First-principles data

FeNi (R3̄m)
functional: WC
remark: doubtful: it includes the strain energy of another functional's geometry
energy relative to the CsCl type structure: -96.07 meV/atom

VRu (Imma)
functional: MS2
remark: doubtful: it includes the strain energy of another functional's geometry
energy relative to the CsCl type structure: 0.73 meV/atom

ThBi (R3̄m)
functional: LDA
remark: doubtful: it includes the strain energy of another functional's geometry
energy relative to the CsCl type structure: 307.4 meV/atom